Simulation summary

Formula, Symmetry, Case, Functional, Remark, Result, experimental value
FeOCl, Pmmn, "sheet, 1 layer", LDA, not the ground state, net magnetic moment μ 1.24 Bohr magnetons per atom, -
nickel aluminum oxide (NiAl₂O₄), "Fd-3m, No. 227", "nickel-site copper (Cu(Ni)), 1 out of 4", PBEsol, -, "a 8.071 angstrom; ⟨d_NN⟩ (dopant site, 4-fold coordination) 1.968 angstrom; ΔV_atom/V_atom 0.086 %", -
baddeleyite-type HfO₂, -, -, PBEsol, doubtful: it includes the strain energy of another functional's geometry, enthalpy of formation -3.56 eV atom⁻¹, "formation enthalpy -1144.7 kJ/mol (monoclinic, 298 K)"
WMoS₂Te₂, "P-6m2, No. 187", "neutral molybdenum-on-tungsten antisite (Mo(W)), 24-atom host supercell, chemical potentials taken from the elemental phases", PBE+D3(BJ), -, formation enthalpy -0.23 eV, -
ZnBi intermetallic, "Pbca, No. 61", "bismuth-site lead (Pb(Bi)), doped with 6.25% lead", LDA, doubtful, average DOS within approximately ±0.4 eV of the Fermi level 0.181 states/eV per atom, -
Hf₄ZrNbC₂N₄, "Amm2, No. 38", -, PBE, -, average DOS within approximately ±0.4 eV of the Fermi level 0.275 states/eV per atom, -
hafnium tungsten nitride (HfWN₂), "P-6m2, No. 187", "(11-20) slab, slab thickness = 4.4 Å", PBEsol, -, E_vac − E_F 4.09 eV, -
Mg₃SbAs, "Cmme, No. 67", -, PET-OMat-S (machine-learned potential), -, Θ_D (elastic) 290.1 K, -
WZ AlAs (11-20) surface, -, slab thickness = 12.0 Å, MACE-MPA-0+D3(BJ) (machine-learned potential), -, surface energy γ 0.83 J/m², -
Na₆AsPS₈, "P-4, No. 81", "neutral arsenic-on-sulfur antisite (As(S)) (next to 1 P), cell size N_atoms = 32", PBEsol, -, total spin magnetic moment of the cell 0.999 μB; max. atomic spin moment m_s 0.315 μB, -
β-Si₃N₄ (0001) surface, -, slab thickness = 7.3 Å, PBE+D3, -, theoretical electronic band gap 1.79 eV, bulk Si3N4 (amorphous): band gap 5.0 eV (stoichiometric)
HfSnS4, -, "(110) film, about 8 Å thick ({100} on the underlying cubic axes), with Te for the outermost S", LDA, -, E_vac − E_CBM 5.55 eV, -